Relaxed structures from a DFT study of the reaction Ga-O-H* + AlMe3 → Ga-O-AlMe2* + CH4 (next cycle's ligand exchange; following O-H* + GaMe3 → O-GaMe2* + CH4 and then O-GaMe2* + H2O → O-GaMe(OH)* + CH4 and then O-GaMe(OH)* + H2O → O-Ga(OH)2* + CH4; the grafted Ga is bonded to one O and one OH of the surface) on α-cristobalite SiO2(101) with 4.9 single silanols per nm²

They can include metastable forms, forms that only their symmetry keeps from distorting, and reference structures, such as a clean host or a free molecule. Many lattices were held, and may come from another functional. Learned potentials proposed many of the starting structures, and made any amorphous part.

A slab (1 C, 1 Ga, 19 H, 65 O and 32 Si atoms), relaxed in r2SCAN+rVV10 with the first 40 atoms held:
118
Lattice="12.8567 0 0 -2.0524 12.6918 0 0 0 25" pbc="T T F"
H 7.08 2.814 6
H 3.353 5.987 6
H -0.375 9.16 6
H 8.755 12.333 6
H 1.73 0.184 6.474
H 10.859 3.357 6.474
H 7.132 6.53 6.474
H 3.405 9.703 6.474
O 5.86 1.102 7.332
O 2.133 4.275 7.332
O 11.262 7.448 7.332
O 7.535 10.621 7.332
Si 6.589 2.542 7.355
Si 2.862 5.715 7.355
Si -0.866 8.888 7.355
Si 8.264 12.061 7.355
Si 2.254 0.295 7.843
O 9.267 0.518 7.774
Si 11.383 3.467 7.843
O 5.539 3.691 7.774
Si 7.656 6.64 7.843
O 1.812 6.864 7.774
Si 3.929 9.813 7.843
O 10.941 10.037 7.774
O 0 2.816 7.898
O 9.129 5.989 7.898
O 5.402 9.162 7.898
O 1.675 12.335 7.898
Si 5.232 0.017 8.345
O 2.383 1.84 8.29
Si 1.505 3.19 8.345
O 11.512 5.013 8.29
Si 10.634 6.363 8.345
O 7.785 8.186 8.29
Si 6.907 9.536 8.345
O 4.058 11.358 8.29
O 7.806 2.577 8.414
O 4.078 5.75 8.414
O 0.351 8.923 8.414
O 9.481 12.096 8.414
Si 1.646 8.066 8.849
Si 9.105 1.719 8.854
O 10.408 2.673 8.866
Si 5.377 4.895 8.862
O 6.684 5.844 8.865
O 2.956 9.015 8.868
Si 10.782 11.239 8.851
O -0.773 12.196 8.863
O 5.276 0.646 9.83
O 1.538 3.83 9.824
O 10.629 6.992 9.832
O 6.972 10.153 9.83
O 1.396 7.491 10.337
O 10.597 10.672 10.349
O 8.906 1.139 10.353
O 5.167 4.374 10.38
O 0.041 2.177 11.208
O 5.52 8.438 11.206
O 1.737 11.657 11.2
Si 4.579 0.373 11.255
Si 0.853 3.579 11.258
O 9.202 5.331 11.289
Si 9.978 6.757 11.289
Si 6.295 9.856 11.256
O 5.248 11.067 11.535
O 3.581 1.592 11.589
O -0.147 4.797 11.594
O 8.968 7.967 11.644
Si 9.378 1.339 11.89
Si 5.621 4.554 11.93
Si 1.898 7.692 11.86
Si 11.077 10.895 11.882
O 3.368 7.053 12.025
O 10.855 0.747 12.137
O 7.095 3.939 12.142
O -0.319 10.266 12.133
O -1.654 12.467 12.247
O 9.446 2.895 12.297
O 2.038 9.25 12.26
O 5.742 0.35 12.399
Si 12.402 1.139 12.359
O 2.003 3.556 12.396
Si 8.642 4.296 12.413
O 5.711 6.101 12.402
O 11.159 6.775 12.393
Si 4.883 7.493 12.375
O 7.408 9.901 12.425
Si 1.231 10.652 12.387
Si 3.329 2.698 12.748
Si 5.029 12.192 12.662
O 8.339 0.491 12.819
O 4.58 3.716 12.849
Si -0.388 5.905 12.754
O 0.879 6.912 12.85
Si 8.779 9.101 12.798
O 10.005 10.15 12.826
O -0.232 1.847 13.813
O 5.024 8.336 13.75
O 1.536 11.364 13.794
O 8.813 4.95 13.888
O 3.008 1.927 14.148
H 5.133 10.442 14.062
O 4.722 11.331 14.068
H 3.249 0.989 14.183
H 0.669 1.797 14.164
H 9.713 5.089 14.21
O -0.709 5.168 14.167
H -0.442 4.245 14.258
H 4.243 8.533 14.345
O 8.697 8.459 14.276
H 8.13 7.693 14.408
Ga 2.865 11.11 15.052
H 2.305 8.812 15.192
O 3.133 9.3 15.257
H 5.228 0.742 15.978
C 2.964 12.461 16.427
H 2.018 12.53 16.966
H 3.758 12.223 17.136

A slab (1 C, 1 Ga, 19 H, 65 O and 32 Si atoms), relaxed in r2SCAN+rVV10 with the first 40 atoms held:
118
Lattice="12.8567 0 0 -2.0524 12.6918 0 0 0 25" pbc="T T F"
H 7.08 2.814 6
H 3.353 5.987 6
H -0.375 9.16 6
H 8.755 12.333 6
H 1.73 0.184 6.474
H 10.859 3.357 6.474
H 7.132 6.53 6.474
H 3.405 9.703 6.474
O 5.86 1.102 7.332
O 2.133 4.275 7.332
O 11.262 7.448 7.332
O 7.535 10.621 7.332
Si 6.589 2.542 7.355
Si 2.862 5.715 7.355
Si -0.866 8.888 7.355
Si 8.264 12.061 7.355
Si 2.254 0.295 7.843
O 9.267 0.518 7.774
Si 11.383 3.467 7.843
O 5.539 3.691 7.774
Si 7.656 6.64 7.843
O 1.812 6.864 7.774
Si 3.929 9.813 7.843
O 10.941 10.037 7.774
O 0 2.816 7.898
O 9.129 5.989 7.898
O 5.402 9.162 7.898
O 1.675 12.335 7.898
Si 5.232 0.017 8.345
O 2.383 1.84 8.29
Si 1.505 3.19 8.345
O 11.512 5.013 8.29
Si 10.634 6.363 8.345
O 7.785 8.186 8.29
Si 6.907 9.536 8.345
O 4.058 11.358 8.29
O 7.806 2.577 8.414
O 4.078 5.75 8.414
O 0.351 8.923 8.414
O 9.481 12.096 8.414
Si 9.105 1.719 8.852
O 10.408 2.673 8.866
Si 5.377 4.895 8.86
O 6.684 5.844 8.865
Si 1.647 8.065 8.851
O 2.956 9.015 8.868
Si 10.783 11.239 8.852
O -0.774 12.197 8.863
O 5.276 0.657 9.824
O 1.539 3.83 9.824
O 10.63 6.994 9.831
O 6.955 10.153 9.833
O 1.398 7.496 10.341
O 8.907 1.138 10.351
O 5.168 4.36 10.374
O 10.606 10.67 10.351
Si 4.576 0.378 11.245
O 0.045 2.174 11.206
O 5.516 8.44 11.225
O 1.752 11.653 11.188
Si 0.851 3.579 11.256
O 9.191 5.336 11.279
Si 9.975 6.758 11.286
Si 6.291 9.859 11.268
O 3.564 1.588 11.576
O -0.154 4.793 11.589
O 8.966 7.97 11.639
O 5.245 11.067 11.571
Si 9.385 1.346 11.886
Si 5.623 4.54 11.922
Si 1.9 7.692 11.867
Si 11.089 10.893 11.883
O 3.367 7.043 12.023
O 10.858 0.746 12.136
O 7.098 3.924 12.138
O -0.304 10.274 12.141
O -1.651 12.466 12.249
O 9.459 2.903 12.286
O 2.054 9.25 12.259
O 5.743 0.38 12.383
Si 12.405 1.138 12.357
O 2 3.557 12.398
Si 8.642 4.296 12.403
O 5.716 6.086 12.386
O 11.15 6.769 12.394
Si 4.882 7.476 12.378
O 7.417 9.909 12.425
Si 1.251 10.652 12.383
Si 3.325 2.692 12.74
Si 5.024 12.222 12.665
O 8.341 0.51 12.82
O 4.581 3.703 12.843
Si -0.391 5.902 12.751
O 0.873 6.908 12.842
Si 8.785 9.103 12.794
O 10.017 10.145 12.827
O -0.23 1.846 13.812
O 5.033 8.282 13.772
O 1.568 11.395 13.773
O 8.812 4.951 13.879
H 3.226 0.965 14.144
O 3.011 1.909 14.138
O 4.694 11.421 14.103
H 0.673 1.8 14.158
H -0.447 4.234 14.245
H 9.715 5.097 14.193
O -0.717 5.157 14.16
H 5.14 10.556 14.18
H 4.254 8.525 14.343
O 8.695 8.459 14.273
H 8.126 7.692 14.392
Ga 2.842 11.169 15.076
O 3.185 9.371 15.258
H 5.003 0.793 16.07
H 3.055 9.03 16.146
C 2.829 12.484 16.492
H 1.879 12.454 17.031
H 3.642 12.303 17.196

A slab (1 C, 1 Ga, 19 H, 65 O and 32 Si atoms), relaxed in r2SCAN+rVV10 with the first 40 atoms held:
118
Lattice="12.8567 0 0 -2.0524 12.6918 0 0 0 25" pbc="T T F"
H 7.08 2.814 6
H 3.353 5.987 6
H -0.375 9.16 6
H 8.755 12.333 6
H 1.73 0.184 6.474
H 10.859 3.357 6.474
H 7.132 6.53 6.474
H 3.405 9.703 6.474
O 5.86 1.102 7.332
O 2.133 4.275 7.332
O 11.262 7.448 7.332
O 7.535 10.621 7.332
Si 6.589 2.542 7.355
Si 2.862 5.715 7.355
Si -0.866 8.888 7.355
Si 8.264 12.061 7.355
Si 2.254 0.294 7.843
O 9.266 0.518 7.774
Si 11.383 3.467 7.843
O 5.539 3.691 7.774
Si 7.656 6.64 7.843
O 1.812 6.864 7.774
Si 3.929 9.813 7.843
O 10.942 10.037 7.774
O 0 2.816 7.898
O 9.129 5.989 7.898
O 5.402 9.162 7.898
O 1.675 12.335 7.898
Si 5.232 0.017 8.345
O 2.383 1.84 8.29
Si 1.505 3.19 8.345
O 11.512 5.013 8.29
Si 10.634 6.363 8.345
O 7.785 8.186 8.29
Si 6.907 9.536 8.345
O 4.058 11.358 8.29
O 7.806 2.577 8.414
O 4.078 5.75 8.414
O 0.351 8.923 8.414
O 9.48 12.096 8.414
Si 9.107 1.719 8.856
O 10.408 2.676 8.867
Si 5.379 4.894 8.855
O 6.681 5.85 8.865
Si 1.651 8.065 8.852
O 2.955 9.02 8.866
Si 10.78 11.237 8.854
O -0.775 12.194 8.866
O 5.221 0.665 9.825
O 1.519 3.837 9.82
O 10.652 7.006 9.824
O 6.945 10.187 9.818
O 1.46 7.477 10.344
O 10.579 10.65 10.345
O 8.93 1.145 10.362
O 5.193 4.342 10.363
O 9.187 5.351 11.241
O 5.452 8.527 11.204
Si 6.254 9.933 11.243
Si 4.532 0.448 11.27
O 0.052 2.191 11.25
Si 0.843 3.608 11.262
Si 9.972 6.769 11.261
O 1.692 11.729 11.258
O 3.562 1.681 11.63
O -0.176 4.825 11.575
O 8.95 7.979 11.586
O 5.23 11.145 11.56
Si 9.397 1.364 11.901
Si 5.648 4.563 11.904
Si 1.919 7.724 11.879
Si 11.063 10.866 11.879
O 3.392 7.113 12.15
O -0.333 10.241 12.125
O 10.865 0.773 12.19
O 7.118 3.955 12.169
O 2.051 9.29 12.219
O -1.679 12.437 12.228
O 9.478 2.929 12.279
O 5.775 6.134 12.282
O 5.735 0.454 12.368
Si 12.428 1.134 12.392
O 1.994 3.65 12.391
Si 8.669 4.321 12.389
O 11.124 6.796 12.398
Si 4.935 7.507 12.362
O 7.392 9.958 12.393
Si 1.208 10.667 12.406
Si -0.4 5.938 12.733
Si 8.725 9.099 12.737
Si 4.997 12.287 12.672
O 8.333 0.554 12.835
Si 3.314 2.797 12.795
O 0.864 6.943 12.829
O 9.991 10.098 12.828
O 4.59 3.799 12.852
O 8.921 5.009 13.847
O 5.175 8.256 13.803
O 1.466 11.296 13.842
O -0.151 1.79 13.856
O -0.748 5.208 14.149
H 6.08 8.184 14.144
H 4.976 10.562 14.135
O 4.636 11.473 14.091
H 0.773 1.766 14.157
O 2.946 2.141 14.216
H 9.838 4.975 14.162
O 8.363 8.373 14.152
H -0.31 4.369 14.339
H 8.749 7.504 14.315
H 3.609 1.567 14.695
Ga 2.739 11.501 15.117
O 4.698 0.605 15.419
H 3.424 9.195 15.865
H 5.214 0.943 16.155
C 3.116 10.099 16.395
H 2.219 9.87 16.973
H 3.911 10.392 17.083

A slab (1 C, 1 Ga, 19 H, 65 O and 32 Si atoms), relaxed in r2SCAN+rVV10 with the first 40 atoms held:
118
Lattice="12.8567 0 0 -2.0524 12.6918 0 0 0 25" pbc="T T F"
H 7.08 2.814 6
H 3.353 5.987 6
H -0.375 9.16 6
H 8.755 12.333 6
H 1.73 0.184 6.474
H 10.859 3.357 6.474
H 7.132 6.53 6.474
H 3.405 9.703 6.474
O 5.86 1.102 7.332
O 2.133 4.275 7.332
O 11.262 7.448 7.332
O 7.535 10.621 7.332
Si 6.589 2.542 7.355
Si 2.862 5.715 7.355
Si -0.866 8.888 7.355
Si 8.264 12.061 7.355
Si 2.254 0.295 7.843
O 9.267 0.518 7.774
Si 11.383 3.467 7.843
O 5.539 3.691 7.774
Si 7.656 6.64 7.843
O 1.812 6.864 7.774
Si 3.929 9.813 7.843
O 10.941 10.037 7.774
O 0 2.816 7.898
O 9.129 5.989 7.898
O 5.402 9.162 7.898
O 1.675 12.335 7.898
Si 5.232 0.017 8.345
O 2.383 1.84 8.29
Si 1.505 3.19 8.345
O 11.512 5.013 8.29
Si 10.634 6.363 8.345
O 7.785 8.186 8.29
Si 6.907 9.536 8.345
O 4.058 11.358 8.29
O 7.806 2.577 8.414
O 4.078 5.75 8.414
O 0.351 8.923 8.414
O 9.481 12.096 8.414
Si 9.107 1.719 8.856
O 10.408 2.676 8.867
Si 5.379 4.894 8.855
O 6.682 5.849 8.865
Si 1.651 8.065 8.852
O 2.955 9.02 8.866
Si 10.78 11.237 8.854
O -0.775 12.194 8.865
O 5.219 0.663 9.826
O 1.52 3.835 9.82
O 10.655 7.006 9.824
O 6.947 10.184 9.819
O 1.458 7.477 10.344
O 10.578 10.653 10.347
O 8.927 1.148 10.363
O 5.19 4.344 10.363
O 0.062 2.176 11.244
O 9.194 5.339 11.234
O 5.455 8.52 11.202
Si 6.257 9.926 11.243
Si 4.533 0.44 11.272
Si 0.844 3.597 11.261
Si 9.975 6.76 11.26
O 1.697 11.718 11.258
O 3.561 1.671 11.636
O -0.182 4.809 11.575
O 8.947 7.965 11.586
O 5.232 11.137 11.56
Si 9.396 1.361 11.902
Si 5.646 4.56 11.904
Si 1.917 7.716 11.879
Si 11.061 10.859 11.882
O 3.392 7.108 12.144
O -0.333 10.236 12.123
O 10.865 0.77 12.184
O 7.118 3.952 12.161
O 2.046 9.281 12.229
O -1.684 12.428 12.246
O 9.476 2.924 12.292
O 5.774 6.13 12.289
O 5.738 0.447 12.367
Si 12.427 1.129 12.391
O 1.995 3.643 12.389
Si 8.668 4.318 12.386
O 11.126 6.787 12.396
Si 4.933 7.503 12.361
O 7.394 9.948 12.393
Si 1.208 10.661 12.408
Si -0.401 5.923 12.733
Si 8.725 9.085 12.738
Si 4.999 12.279 12.673
O 8.335 0.546 12.835
Si 3.315 2.79 12.797
O 0.865 6.926 12.826
O 9.991 10.084 12.827
O 4.592 3.792 12.851
O -0.156 1.8 13.85
O 8.913 5.021 13.839
O 5.169 8.26 13.8
O 1.465 11.296 13.841
O -0.748 5.192 14.149
H 6.072 8.185 14.146
H 4.969 10.547 14.125
O 4.638 11.462 14.09
H 0.766 1.771 14.157
O 2.947 2.14 14.22
H 9.827 4.981 14.162
O 8.366 8.355 14.152
H -0.335 4.336 14.319
H 8.722 7.468 14.291
H 3.609 1.567 14.698
Ga 2.739 11.498 15.116
O 4.704 0.602 15.417
H 3.341 9.17 15.865
H 5.221 0.937 16.153
C 3.118 10.098 16.395
H 2.252 9.928 17.037
H 3.973 10.359 17.022

A slab (1 Ga, 17 H, 66 O and 32 Si atoms), relaxed in r2SCAN+rVV10 with the first 40 atoms held:
116
Lattice="12.8567 0 0 -2.0524 12.6918 0 0 0 25" pbc="T T F"
H 7.08 2.814 6
H 3.353 5.987 6
H -0.375 9.16 6
H 8.755 12.333 6
H 1.73 0.184 6.474
H 10.859 3.357 6.474
H 7.132 6.53 6.474
H 3.405 9.703 6.474
O 5.86 1.102 7.332
O 2.133 4.275 7.332
O 11.262 7.448 7.332
O 7.535 10.621 7.332
Si 6.589 2.542 7.355
Si 2.862 5.715 7.355
Si -0.866 8.888 7.355
Si 8.264 12.061 7.355
Si 2.254 0.295 7.843
O 9.267 0.518 7.774
Si 11.383 3.467 7.843
O 5.539 3.691 7.774
Si 7.656 6.64 7.843
O 1.812 6.864 7.774
Si 3.929 9.813 7.843
O 10.941 10.037 7.774
O 0 2.816 7.898
O 9.129 5.989 7.898
O 5.402 9.162 7.898
O 1.675 12.335 7.898
Si 5.232 0.017 8.345
O 2.383 1.84 8.29
Si 1.505 3.19 8.345
O 11.512 5.013 8.29
Si 10.634 6.363 8.345
O 7.785 8.186 8.29
Si 6.907 9.536 8.345
O 4.058 11.358 8.29
O 7.806 2.577 8.414
O 4.078 5.75 8.414
O 0.351 8.923 8.414
O 9.481 12.096 8.414
Si 9.108 1.72 8.854
O 10.408 2.676 8.866
Si 5.378 4.894 8.855
O 6.681 5.849 8.864
Si 1.65 8.064 8.851
O 2.954 9.02 8.866
Si 10.781 11.237 8.855
O -0.774 12.194 8.865
O 5.22 0.661 9.827
O 1.523 3.839 9.818
O 10.657 7.009 9.822
O 6.937 10.181 9.823
O 1.453 7.469 10.339
O 10.583 10.655 10.349
O 8.929 1.151 10.361
O 5.192 4.333 10.359
O 0.075 2.171 11.238
O 9.194 5.344 11.228
O 5.453 8.521 11.218
Si 4.534 0.441 11.272
Si 0.849 3.597 11.259
Si 9.978 6.764 11.258
Si 6.259 9.923 11.256
O 1.706 11.715 11.268
O 3.558 1.666 11.64
O -0.183 4.802 11.576
O 8.953 7.97 11.584
O 5.24 11.139 11.584
Si 9.41 1.372 11.895
Si 5.656 4.552 11.897
Si 1.922 7.7 11.873
Si 11.066 10.859 11.885
O 3.395 7.087 12.126
O -0.328 10.234 12.125
O 10.876 0.771 12.172
O 7.128 3.941 12.152
O 2.051 9.267 12.219
O -1.673 12.428 12.249
O 9.496 2.934 12.283
O 5.784 6.121 12.274
O 5.737 0.451 12.372
Si 12.437 1.129 12.387
O 2.001 3.647 12.385
Si 8.674 4.321 12.381
O 11.131 6.786 12.393
Si 4.934 7.489 12.366
O 7.402 9.947 12.399
Si 1.215 10.645 12.404
Si -0.401 5.918 12.733
Si 8.732 9.083 12.744
Si 5.013 12.3 12.673
O 8.346 0.565 12.832
Si 3.319 2.794 12.796
O 4.602 3.785 12.848
O 0.869 6.916 12.825
O 9.997 10.085 12.829
O -0.156 1.808 13.843
O 8.914 5.025 13.834
O 5.145 8.216 13.815
O 1.473 11.261 13.85
O -0.751 5.188 14.148
O 4.63 11.545 14.118
H 0.761 1.775 14.164
O 2.944 2.15 14.221
H 9.824 4.979 14.166
H 6.034 8.138 14.191
O 8.385 8.35 14.156
H -0.346 4.329 14.319
H 8.734 7.46 14.291
H 5.02 10.676 14.308
H 3.609 1.613 14.73
Ga 2.775 11.595 15.046
O 4.722 0.657 15.468
H 2.794 9.539 16.147
H 5.104 0.896 16.317
O 3.237 10.383 16.273

A slab (1 Ga, 17 H, 66 O and 32 Si atoms), relaxed in r2SCAN+rVV10 with the first 40 atoms held:
116
Lattice="12.8567 0 0 -2.0524 12.6918 0 0 0 25" pbc="T T F"
H 7.08 2.814 6
H 3.353 5.987 6
H -0.375 9.16 6
H 8.755 12.333 6
H 1.73 0.184 6.474
H 10.859 3.357 6.474
H 7.132 6.53 6.474
H 3.405 9.703 6.474
O 5.86 1.102 7.332
O 2.133 4.275 7.332
O 11.262 7.448 7.332
O 7.535 10.621 7.332
Si 6.589 2.542 7.355
Si 2.862 5.715 7.355
Si -0.866 8.888 7.355
Si 8.264 12.061 7.355
Si 2.254 0.295 7.843
O 9.267 0.518 7.774
Si 11.383 3.467 7.843
O 5.539 3.691 7.774
Si 7.656 6.64 7.843
O 1.812 6.864 7.774
Si 3.929 9.813 7.843
O 10.941 10.037 7.774
O 0 2.816 7.898
O 9.129 5.989 7.898
O 5.402 9.162 7.898
O 1.675 12.335 7.898
Si 5.232 0.017 8.345
O 2.383 1.84 8.29
Si 1.505 3.19 8.345
O 11.512 5.013 8.29
Si 10.634 6.363 8.345
O 7.785 8.186 8.29
Si 6.907 9.536 8.345
O 4.058 11.358 8.29
O 7.806 2.577 8.414
O 4.078 5.75 8.414
O 0.351 8.923 8.414
O 9.481 12.096 8.414
Si 9.108 1.72 8.853
O 10.408 2.677 8.867
Si 5.379 4.893 8.854
O 6.681 5.85 8.865
Si 1.65 8.064 8.851
O 2.953 9.021 8.866
Si 10.781 11.237 8.854
O -0.774 12.194 8.865
O 5.22 0.664 9.826
O 1.521 3.842 9.817
O 10.656 7.009 9.822
O 6.931 10.18 9.825
O 1.454 7.469 10.339
O 10.584 10.652 10.347
O 8.934 1.147 10.359
O 5.195 4.327 10.357
O 0.073 2.183 11.244
O 9.187 5.355 11.232
O 5.45 8.528 11.232
Si 4.533 0.448 11.271
Si 0.849 3.607 11.259
Si 9.975 6.771 11.259
Si 6.257 9.929 11.261
O 1.707 11.721 11.27
O 3.554 1.672 11.637
O -0.181 4.814 11.576
O 8.956 7.982 11.584
O 5.24 11.147 11.593
Si 9.417 1.375 11.892
Si 5.659 4.548 11.895
Si 1.924 7.703 11.872
Si 11.07 10.863 11.88
O 3.395 7.086 12.129
O -0.324 10.235 12.122
O 10.881 0.773 12.176
O 7.13 3.937 12.153
O 2.058 9.271 12.212
O -1.665 12.433 12.236
O 9.505 2.939 12.268
O 5.787 6.119 12.262
O 5.736 0.462 12.37
Si 12.442 1.132 12.388
O 2.004 3.659 12.383
Si 8.676 4.321 12.38
O 11.128 6.792 12.395
Si 4.935 7.484 12.371
O 7.403 9.956 12.402
Si 1.218 10.647 12.401
Si -0.401 5.929 12.734
Si 8.736 9.095 12.744
Si 5.014 12.316 12.673
O 8.35 0.576 12.831
Si 3.317 2.8 12.795
O 4.604 3.786 12.848
O 0.868 6.93 12.827
O 10.001 10.096 12.83
O -0.146 1.797 13.849
O 8.919 5.011 13.838
O 5.147 8.188 13.829
O 1.473 11.256 13.851
O -0.751 5.201 14.149
O 4.625 11.582 14.127
H 0.775 1.773 14.16
O 2.935 2.154 14.217
H 9.831 4.969 14.164
H 6.041 8.119 14.195
O 8.39 8.365 14.158
H -0.321 4.359 14.338
H 8.764 7.488 14.309
H 5.051 10.742 14.364
H 3.597 1.619 14.733
Ga 2.768 11.606 15.048
O 4.69 0.663 15.478
H 2.855 9.542 16.138
H 5.081 0.906 16.322
O 3.25 10.407 16.28

A slab (1 Ga, 17 H, 66 O and 32 Si atoms), relaxed in r2SCAN+rVV10 with the first 40 atoms held:
116
Lattice="12.8567 0 0 -2.0524 12.6918 0 0 0 25" pbc="T T F"
H 7.08 2.814 6
H 3.353 5.987 6
H -0.375 9.16 6
H 8.755 12.333 6
H 1.73 0.184 6.474
H 10.859 3.357 6.474
H 7.132 6.53 6.474
H 3.405 9.703 6.474
O 5.86 1.102 7.332
O 2.133 4.275 7.332
O 11.262 7.448 7.332
O 7.535 10.621 7.332
Si 6.589 2.542 7.355
Si 2.862 5.715 7.355
Si -0.866 8.888 7.355
Si 8.264 12.061 7.355
Si 2.254 0.294 7.843
O 9.266 0.518 7.774
Si 11.383 3.467 7.843
O 5.539 3.691 7.774
Si 7.656 6.64 7.843
O 1.812 6.864 7.774
Si 3.929 9.813 7.843
O 10.942 10.037 7.774
O 0 2.816 7.898
O 9.129 5.989 7.898
O 5.402 9.162 7.898
O 1.675 12.335 7.898
Si 5.232 0.017 8.345
O 2.383 1.84 8.29
Si 1.505 3.19 8.345
O 11.512 5.013 8.29
Si 10.634 6.363 8.345
O 7.785 8.186 8.29
Si 6.907 9.536 8.345
O 4.058 11.358 8.29
O 7.806 2.577 8.414
O 4.078 5.75 8.414
O 0.351 8.923 8.414
O 9.48 12.096 8.414
Si 1.645 8.063 8.846
Si 10.779 11.238 8.849
Si 9.108 1.72 8.853
O 10.409 2.675 8.867
Si 5.378 4.897 8.863
O 6.685 5.846 8.864
O 2.954 9.014 8.869
O -0.774 12.193 8.866
O 5.248 0.66 9.829
O 1.545 3.82 9.83
O 10.652 7.005 9.824
O 6.969 10.144 9.837
O 1.395 7.459 10.322
O 10.561 10.657 10.336
O 8.926 1.149 10.359
O 5.185 4.388 10.387
O 0.083 2.144 11.224
O 9.221 5.315 11.232
O 5.518 8.448 11.24
O 1.743 11.652 11.188
Si 4.562 0.381 11.262
Si 0.879 3.556 11.271
Si 9.992 6.742 11.268
Si 6.317 9.854 11.277
O -0.143 4.762 11.605
O 8.967 7.937 11.625
O 5.284 11.073 11.574
O 3.579 1.588 11.662
Si 1.901 7.661 11.842
Si 9.415 1.354 11.892
Si 5.642 4.568 11.936
Si 11.076 10.85 11.859
O 3.371 7.017 12.015
O -0.318 10.201 12.036
O 7.123 3.963 12.149
O 10.883 0.752 12.152
O 2.064 9.223 12.204
O -1.643 12.415 12.238
O 9.477 2.91 12.304
Si 1.219 10.604 12.329
O 5.752 0.354 12.379
Si 12.445 1.103 12.373
O 2.02 3.553 12.416
Si 8.674 4.311 12.388
O 5.724 6.114 12.423
O 11.159 6.75 12.386
Si 4.869 7.488 12.383
O 7.438 9.885 12.437
Si -0.384 5.884 12.749
Si 5.053 12.233 12.653
O 8.36 0.526 12.823
Si 3.351 2.716 12.816
O 0.882 6.891 12.836
Si 8.795 9.053 12.796
O 10.026 10.099 12.825
O 4.616 3.725 12.855
O -0.166 1.781 13.834
O 8.888 5.014 13.842
O 4.964 8.358 13.756
O 1.453 11.263 13.762
O 4.712 11.44 14.098
H 0.737 1.714 14.18
H 9.8 5.051 14.166
O -0.728 5.164 14.169
H 5.12 10.557 14.193
O 3.019 2.062 14.252
H -0.371 4.279 14.312
H 8.455 7.432 14.293
O 8.684 8.367 14.252
H 4.243 8.461 14.4
H 3.645 1.468 14.722
Ga 2.841 11.34 14.905
O 4.694 0.286 15.633
O 3.312 9.743 15.63
H 2.602 9.328 16.128
H 5.379 0.564 16.246

A slab (1 Ga, 17 H, 66 O and 32 Si atoms), relaxed in r2SCAN+rVV10 with the first 40 atoms held:
116
Lattice="12.8567 0 0 -2.0524 12.6918 0 0 0 27.5" pbc="T T F"
H 7.08 2.814 6
H 3.353 5.987 6
H -0.375 9.16 6
H 8.755 12.333 6
H 1.73 0.184 6.474
H 10.859 3.357 6.474
H 7.132 6.53 6.474
H 3.405 9.703 6.474
O 5.86 1.102 7.332
O 2.133 4.275 7.332
O 11.262 7.448 7.332
O 7.535 10.621 7.332
Si 6.589 2.542 7.355
Si 2.862 5.715 7.355
Si -0.866 8.888 7.355
Si 8.264 12.061 7.355
Si 2.254 0.294 7.843
O 9.266 0.518 7.774
Si 11.383 3.467 7.843
O 5.539 3.691 7.774
Si 7.656 6.64 7.843
O 1.812 6.864 7.774
Si 3.929 9.813 7.843
O 10.942 10.037 7.774
O 0 2.816 7.898
O 9.129 5.989 7.898
O 5.402 9.162 7.898
O 1.675 12.335 7.898
Si 5.232 0.017 8.345
O 2.383 1.84 8.29
Si 1.505 3.19 8.345
O 11.512 5.013 8.29
Si 10.634 6.363 8.345
O 7.785 8.186 8.29
Si 6.907 9.536 8.345
O 4.058 11.358 8.29
O 7.806 2.577 8.414
O 4.078 5.75 8.414
O 0.351 8.923 8.414
O 9.48 12.096 8.414
Si 1.645 8.063 8.847
Si 10.779 11.238 8.85
Si 9.107 1.72 8.853
O 10.409 2.674 8.867
Si 5.378 4.897 8.862
O 6.684 5.846 8.864
O 2.955 9.014 8.869
O -0.774 12.193 8.865
O 5.247 0.659 9.829
O 1.545 3.82 9.829
O 10.653 7.004 9.824
O 6.969 10.145 9.836
O 1.396 7.46 10.323
O 10.563 10.656 10.337
O 8.925 1.149 10.359
O 5.182 4.387 10.386
O 0.088 2.143 11.228
O 9.228 5.313 11.237
O 5.517 8.448 11.237
O 1.743 11.652 11.19
Si 4.563 0.381 11.263
Si 0.882 3.556 11.273
Si 9.996 6.742 11.27
Si 6.316 9.854 11.275
O -0.14 4.761 11.607
O 8.969 7.934 11.627
O 5.284 11.072 11.573
O 3.581 1.589 11.663
Si 1.903 7.661 11.843
Si 9.416 1.353 11.891
Si 5.644 4.566 11.934
Si 11.077 10.85 11.86
O 3.372 7.017 12.016
O -0.317 10.2 12.04
O 10.885 0.751 12.148
O 7.125 3.962 12.141
O 2.064 9.223 12.208
O -1.642 12.414 12.238
O 9.478 2.908 12.306
Si 1.22 10.604 12.332
O 5.755 0.355 12.379
Si 12.446 1.102 12.374
O 2.025 3.556 12.414
Si 8.675 4.309 12.389
O 5.727 6.113 12.419
O 11.164 6.751 12.387
Si 4.871 7.487 12.381
O 7.438 9.883 12.434
Si 5.055 12.232 12.653
O 8.364 0.522 12.823
Si 3.354 2.717 12.816
Si -0.381 5.883 12.752
O 0.885 6.89 12.839
Si 8.796 9.054 12.796
O 10.026 10.099 12.826
O 4.621 3.724 12.857
O -0.169 1.778 13.837
O 8.879 5.01 13.845
O 4.969 8.357 13.754
O 1.456 11.266 13.763
O 4.713 11.44 14.098
H 0.733 1.709 14.186
H 9.789 5.058 14.172
O -0.726 5.165 14.172
H 5.12 10.556 14.192
O 3.021 2.063 14.252
H -0.372 4.279 14.316
H 8.418 7.446 14.297
O 8.686 8.371 14.254
H 4.247 8.463 14.397
H 3.647 1.471 14.723
Ga 2.843 11.345 14.907
O 4.696 0.288 15.639
O 3.313 9.747 15.63
H 2.597 9.326 16.115
H 5.382 0.565 16.253
